Computed values

clean (0001) surface of ruthenium, reaction Ru(EtCp)(NC4H4) → Ru(EtCp)* + NC4H4* (Ru(EtCp)(NC4H4) = (ethylcyclopentadienyl)(pyrrolyl)ruthenium) at a full inhibitor layer of acetylacetone (enol) (bound by Hacac → C5H7O2* + ½ H2; 2.5 per nm²), in-plane cell area 1.57 nm² / r2SCAN+rVV10 (remark: not checked against measurements; the inhibitors move aside, over an unknown barrier) / reaction energy (from the separated reactants to the adsorbed products): 0.84 eV
reaction Rh(acac)* → Rh* + acac* on Al/Rh-terminated RhAl(110), acac: acetylacetonate / r2SCAN+rVV10//rev-vdW-DF2 (remark: this method puts whole depositions too far uphill) / reaction energy (each species adsorbed separately): 0.33 eV
the reaction Ti(N(CH3)2)3(Cp)* + H* → Ti(N(CH3)2)2(Cp)* + HN(CH3)2* on Si-terminated C54-TiSi2(111) / rev-vdW-DF2 (remark: this method puts whole depositions too far uphill) / reaction energy (each species adsorbed separately): -0.79 eV
cyclo[CCH₂CH₂CHCHCH₂CH₂CH]_ads → cyclo[CCH₂CH₂CHCCH₂CH₂CH]_ads + H_ads at the iridium (111) surface / r2SCAN+rVV10//rev-vdW-DF2 (remark: not checked against measurements) / reaction energy (each species adsorbed separately): -0.57 eV
m-ZrO₂(1̄11) hydroxylated with 4.5 bridging OH nm⁻², reaction [C4H8O]H* + Hf(NMe2)4 → [C4H8O]Hf(NMe2)3* + HNMe2 (Hf(NMe2)4 = tetrakis(dimethylamido)hafnium) at a full inhibitor layer of butanal (bound by butanal + H* → C4H9O*; 3.0 per nm²), in-plane cell area 1.33 nm² / rev-vdW-DF2//r2SCAN+rVV10 (remark: not checked against measurements) / reaction energy (from the separated reactants to the adsorbed products): -0.92 eV / reaction energy (from the separated reactants to the separated products): -0.30 eV
splitting of adsorbed Al(CH₃CH(CH₂)CH₃)2Cl into surface-bound Al(CH₃CH(CH₂)CH₃)2 and one chlorine adatom on the aluminum-terminated (100) face of RuAl / r2SCAN+rVV10//rev-vdW-DF2 (remark: this method puts whole depositions too far uphill) / reaction energy (each species adsorbed separately): 0.61 eV
MoO(CH₃)Cl(ads) → MoOCl(ads) + CH₃(ads) on Mo(110) / r2SCAN+rVV10//rev-vdW-DF2 (remark: this method puts whole depositions too far uphill) / reaction energy (each species adsorbed separately): -0.66 eV
amorphous WO3 with 4.1 OH per nm² (a model of tungsten's native oxide), reaction O-H* + HfCl4 → O-HfCl3* + HCl, 1.46 nm² cell / r2SCAN+rVV10 (remark: not checked against measurements; one patch of a glass that a learned potential made) / reaction energy (from the separated reactants to the adsorbed products): -1.03 eV / reaction energy (from the separated reactants to the separated products): -0.73 eV / desorption energy of the gaseous product: 0.30 eV
reaction Ta(N(CH3)2)2(NH2)* → Ta(HN(CH3)2)(N(CH3)2)(NH)* on N-terminated ε-TaN(10-11) / r2SCAN+rVV10//rev-vdW-DF2 (remark: this method puts whole depositions too far uphill) / reaction energy (each species adsorbed separately): -0.21 eV
non-crystalline Al₂O₃ with 7.2 surface OH groups per square nanometer, reaction [C2H3O2]* + Mo(C6H6)2 → [C2H3O2]Mo(C6H6)* + C6H6 at a full inhibitor layer of acetic acid (bound by AcOH + OH* → C2H3O2* + H2O; 5.4 per nm²), in-plane cell area 1.11 nm² / rev-vdW-DF2//r2SCAN+rVV10 (remark: not checked against measurements; a structure isn't fully relaxed; one patch of a glass that a learned potential made; the reference layer relaxed to a lower form; the slab has a lower form) / reaction energy (from the separated reactants to the separated products): 1.27 eV
the reaction H2O* → OH* + H* on Rh(111) precovered with 11.9 O per nm², 1.01 nm² cell / RPBE//rev-vdW-DF2 (remark: not checked against measurements) / reaction energy (each species adsorbed separately): 1.44 eV
the reaction Mo(NH)F3* + H* → Mo(NH)F2* + HF* on Mo/N-terminated β-Mo2N(001) / rev-vdW-DF2 (remark: this method puts whole depositions too far uphill) / reaction energy (each species adsorbed separately): 1.87 eV
CNH₂* → NH₂* + C* on Si-terminated Mo₃Si(110) / r2SCAN+rVV10//rev-vdW-DF2 (remark: not checked against measurements) / reaction energy (each species adsorbed separately): 0.04 eV
non-crystalline SiO₂ with 4.1 surface OH per nm², reaction O-H* + O-SiPh(OMe)2* → (O)2SiPh(OMe)* + MeOH (later ligand exchange; following O-H* + SiPh(OMe)3 → O-SiPh(OMe)2* + MeOH; the grafted Si is bonded to one O of the surface), in-plane supercell area 1.45 nm² / HSE06-D3(BJ)//r2SCAN+rVV10 (remark: not checked against measurements; one patch of a glass that a learned potential made) / reaction energy (to the separated products, at the best site found): 0.88 eV
clean (110) surface of tungsten, reaction Hf(MeCp)2Me2 → HfC13H15* + H* + H* + CH3* (in which further bonds part too; Hf(MeCp)2Me2 = dimethylbis(methylcyclopentadienyl)hafnium), in-plane cell area 1.13 nm² / optB88-vdW//r2SCAN+rVV10 (remark: not checked against measurements; other bonds change too) / reaction energy (from the separated reactants to the adsorbed products, with the surface annealed): -4.12 eV
the reaction TiCpCl3* + AlH3* → TiCpCl2* + AlH3Cl* on Al-terminated Al3Ti(110) / optB88-vdW//rev-vdW-DF2 (remark: this method puts whole depositions too far uphill) / reaction energy (each species adsorbed separately): -0.87 eV